Simulation summary

According to r²SCAN, phosphorus interstitial in amorphous Ru$_{80}$P$_{20}$ (relaxed from the largest voids, mean over sites) (remark: not checked against measurements; a learned potential made the glass) has a solution energy with bulk phosphorus as the reference state of -0.72 eV.